| Crystal | Space group | Case | Functional | Remark | Overall reaction energy per atom removed [eV] |
|---|---|---|---|---|---|
| fluorinated rutile SnO2(110) (9.3 F/nm²) | - | reaction Sn* + 4 F* + 2 iPrOH(g) → Sn vacancy + SnF2(OiPr)2(g) + 2 HF(g) at a top Sn atom (originally bonded to 5 O and 1 F), in-plane supercell area: 1.29 nm2 | ωB97M-V//r2SCAN+rVV10 | r2SCAN+rVV10 missed its lab check on which materials etch; sensitive to the slab's thickness | 6.30 |
| LiF in its bulk form | Fm-3m | etch reaction LiF(s) + CH3SH(g) → Li(SCH3)(g) + HF(g) | HSE06-D3(BJ)//r2SCAN+rVV10 | only r2SCAN+rVV10 has a lab check's verdict | 3.85 |
| Cu2O in its bulk form | Pn-3m | etch reaction 1/2 Cu2O(s) + HCl(g) + 2 CO(g) → CuCl(CO)2(g) + 0.5 H2O(g) | RPBE//r2SCAN+rVV10 | only r2SCAN+rVV10 has a lab check's verdict | -1.25 |
| bulk CdF2 | Fm-3m | etch reaction CdF2(s) + 2 H2(g) → CdH2(g) + 2 HF(g) | rev-vdW-DF2//r2SCAN+rVV10 | only r2SCAN+rVV10 has a lab check's verdict | 2.96 |
| HfF4(100) with a single HfF4 unit added | - | reaction Hf* + 4 F* + 4 HI(g) → HfI4(g) + 4 HF(g) at the added Hf atom (originally bonded to 6 F), in-plane supercell area: 1.52 nm2 | r2SCAN+rVV10 | this method missed its lab check on which materials etch | 3.42 |
| HfO2(-111) (monoclinic, fluorinated surface, 18.3 F/nm²) | - | reaction Hf* + 4 F* + Hacac(g) → Hf vacancy + HfF3(acac)(g) + HF(g) at a top Hf atom (originally bonded to 6 F; already out on the surface, 6.3 Å from its lattice site), restructured surface, 1.31 nm² supercell | ωB97M-V//r2SCAN+rVV10 | r2SCAN+rVV10 missed its lab check on which materials etch; the surface has many rebuilt forms, and lower ones may exist; the surface is metastable, as it has a lower form | 2.21 |
| (0001) surface of fluorinated α-Al2O3, 10.2 F atoms/nm² | - | reaction Al* + 3 F* + CH3CN(g) → Al vacancy + AlF3(CH3CN)(g) at a top Al atom (originally bonded to 3 F and 3 O), restructured surface, 1.37 nm² supercell | rev-vdW-DF2//r2SCAN+rVV10 | not checked against measurements; the surface has many rebuilt forms, and lower ones may exist | 2.73 |
| amorphous GaF3 | - | reaction Ga* + 3 F* + 3 HCOOH(g) → Ga vacancy + Ga(HCOO)3(g) + 3 HF(g) at a top Ga atom (originally bonded to 5 F), 1.39 nm² cell | RPBE//r2SCAN+rVV10 | r2SCAN+rVV10 missed its lab check on which materials etch; one site of one small amorphous model | 1.59 |
| La2O3 in its bulk form | P-3m1 | etch reaction 1/2 La2O3(s) + 3 Htfac(g) → La(tfac)3(g) + 1.5 H2O(g) (tfac = trifluoroacetylacetonate) | r2SCAN+rVV10 | - | -0.49 |
| F-terminated bixbyite In2O3(111) (3.4 F nm⁻²) | - | reaction In* + 3 F* + H2O(g) → In vacancy + InF2(OH)(g) + HF(g) at a top In atom (originally bonded to 3 O and 3 F), in-plane supercell area: 1.78 nm2 | ωB97M-V//r2SCAN+rVV10 | r2SCAN+rVV10 missed its lab check on which materials etch | 6.91 |
| amorphous-phase ZrF4 | - | reaction Zr* + 4 F* + C2H6(g) → Zr vacancy + ZrF3(C2H5)(g) + HF(g) at a top Zr atom (originally bonded to 6 F), in-plane supercell area: 1.39 nm2 | ωB97M-V//r2SCAN+rVV10 | r2SCAN+rVV10 missed its lab check on which materials etch; one site of one small amorphous model | 5.38 |
| SnF4 in its bulk form | I4/mmm | etch reaction SnF4(s) + N2H4(g) → SnF4(N2H4)(g) | ωB97M-V//r2SCAN+rVV10 | only r2SCAN+rVV10 has a lab check's verdict | 0.62 |